Simulation summary

We ran r²SCAN+rVV10 on a single nitrogen adatom on a bare GaAs(110) surface (remark: the adatom is metastable, as it's lower once it enters or rearranges the surface) and found that its distance to the nearest As atom (at its lowest site) is 1.80 Å, its height above the clean surface's outermost atom (at its lowest site) is 0.48 Å, its Bader charge (at its lowest site) is -1.15 e and its magnitude of its Hirshfeld spin moment (at its lowest site) is 0.58 μB. When an O atom (bonded to 3 Ga at 1.81 to 1.98 Å) in a-Ga-Zn-O (cation ratio Ga:Zn = 5:1) (defect-free, quenched sample 5) is calculated with HSE06 on r²SCAN geometries (remark: such values missed their lab check; a learned potential made the glass), the quadrupole coupling C_Q of ¹⁷O is 6.03 MHz. We ran PBEsol on W randomly substituted for Al in intermetallic Al3Sc in Pm-3m, #221 (5.8 per 100 lattice sites, or 8% of the Al sites) and found that its shortest distance from W to the nearest W is 2.53 Å, its shortest distance from W to the nearest Sc is 2.81 Å, its shortest distance from W to the nearest Al is 2.72 Å, its shortest distance from Sc to the nearest Sc is 3.96 Å, its shortest distance from Sc to the nearest Al is 2.78 Å and its shortest distance from Al to the nearest Al is 2.73 Å. When a •N≡Ga3 center near the SiO₂ interface with polar GaN surfaces (0.9 Å into the GaN from interface 2, the N face, (000-1), of GaN against SiO2, total charge 0, reaction: N-H + H′2 → N-H′ + HH′) is calculated with HSE06 + transition-state theory with a kT/h prefactor (remark: one path at one site in one model; an end point may not be fully relaxed; not checked against measurements), the log10 of the zero-point-corrected forward rate per second (at 125 °C) is -18.6, the log10 of the zero-point-corrected forward rate per second (at 400 °C) is -5.5, the log10 of the zero-point-corrected reverse rate per second (at 125 °C) is -18.6 and the log10 of the zero-point-corrected reverse rate per second (at 400 °C) is -5.5.